First-principles data

PtPd$_4$CoSi$_3$ (Pm), +2.25% shear strain between [001] and [010]
functional: WC
magnetic moment: 0.1 Bohr magnetons per atom

NaCoCrO$_4$ (Pmmn)
functional: PBE+U
magnetic moment: 0.3 Bohr magnetons per atom

GdCo$_3$B$_2$ (P6/mmm)
functional: PBEsol
magnetic moment: 1.2 Bohr magnetons per atom
measured: saturation moment per atom 1.07 μB

TiCo$_2$Al (P4/mmm), +3% biaxial strain in the (110) plane
functional: PBEsol
magnetic moment: 0.2 Bohr magnetons per atom
measured: unstrained TiCo2Al (L2_1, Fm-3m): saturation moment per atom 0.177 μB

VSnS$_4$ (C2/m)
functional: rVV10
magnetic moment: 0.1 Bohr magnetons per atom

GdYN2 (P-6m2), at 10 GPa
functional: PBEsol
magnetic moment: 1.8 Bohr magnetons per atom

LiFeF$_4$ (I4$_1$/amd), at 7.5 GPa
functional: PBE
remark: not the ground state
magnetic moment: 0.8 Bohr magnetons per atom

MnFe$_3$Pt$_2$Pd$_2$ (Pmmm)
functional: LDA
magnetic moment: 1.5 Bohr magnetons per atom

Fe3NiB2 (Cmcm), +2% biaxial strain in the (001) plane
functional: rSCAN
magnetic moment: 1.2 Bohr magnetons per atom

Cr$_2$S$_3$ (R$\bar{3}$), +2.4% uniaxial strain along [0001]
functional: LDA
magnetic moment: 0.0 Bohr magnetons per atom

CdCrSe$_2$ (R3m), +1% uniaxial strain along [11-20]
functional: PBEsol
magnetic moment: 1.0 Bohr magnetons per atom

BaV2Ga2O7 (P1)
functional: PBE+U
magnetic moment: 0.3 Bohr magnetons per atom

CePd₂Si₂ (I4/mmm)
functional: PBE+U
magnetic moment: 0.0 Bohr magnetons per atom

Sr$_2$IrPdO$_6$ (I4/m), on the lattice of Sr2IrNiO6
functional: LDA
magnetic moment: 0.0 Bohr magnetons per atom

MnZrO$_3$ (R3c), -1% biaxial strain in the (0001) plane
functional: PBE
magnetic moment: 0.0 Bohr magnetons per atom

LiLaRu$_2$O$_6$ (P4/mmm)
functional: PBE
remark: doubtful
magnetic moment: 0.1 Bohr magnetons per atom

LaFeO3 (R-3c), at 3 GPa
functional: LDA
magnetic moment: 0.6 Bohr magnetons per atom
measured: LaFeO3 (orthorhombic perovskite, Pnma) at ambient pressure: saturation moment per atom 0.0088 μB (single crystal, in a saturating field, weak ferromagnetic moment of canted antiferromagnet)

TiCoGe2 (P4/mmm)
functional: PBE
magnetic moment: 0.0 Bohr magnetons per atom

Gd$_2$O$_2$Se (P$\bar{3}$m1), +1.5% uniaxial strain along [0001]
functional: PBEsol
magnetic moment: 2.8 Bohr magnetons per atom

Ag5CrNi4O10 (P-1)
functional: r²SCAN
magnetic moment: 0.5 Bohr magnetons per atom

TaVTe$_8$ (P422), +3.6% biaxial strain in the (110) plane, other dimensions held
functional: PBE
magnetic moment: 0.1 Bohr magnetons per atom

FeSb3 (Im-3), -0.8% uniaxial strain along [111]
functional: PBE
magnetic moment: 0.2 Bohr magnetons per atom

Al$_2$MnAg (P4/mmm)
functional: LDA
magnetic moment: 0.5 Bohr magnetons per atom

Mn$_2$FeCo (P4/mmm)
functional: PBE
magnetic moment: 1.8 Bohr magnetons per atom

HfNi$_2$ (Fd$\bar{3}$m), on the lattice of HfW2
functional: PBEsol
magnetic moment: 0.0 Bohr magnetons per atom

Hf2TiVO8 (Cm), +3.6% biaxial strain in the (001) plane, other dimensions held
functional: PBEsol
magnetic moment: 0.1 Bohr magnetons per atom

NaMn4Co3O12 (Im-3)
functional: PBE+U
magnetic moment: 1.0 Bohr magnetons per atom

Sr$_2$ScReO$_6$ (Fm$\bar{3}$m)
functional: r²SCAN
remark: doubtful
magnetic moment: 0.2 Bohr magnetons per atom

ScSbNi$_2$O$_6$ (R3)
functional: PBE+U
magnetic moment: 0.0 Bohr magnetons per atom

Sc$_3$V$_3$Tl$_2$C$_2$ (P$\bar{4}$m2)
functional: PBEsol
magnetic moment: 0.3 Bohr magnetons per atom

FePS$_3$ (C2/m)
functional: optB88-vdW
magnetic moment: 0.8 Bohr magnetons per atom

CaY2CrO6 (R-3), -1% biaxial strain in the (0001) plane
functional: PBEsol
magnetic moment: 0.2 Bohr magnetons per atom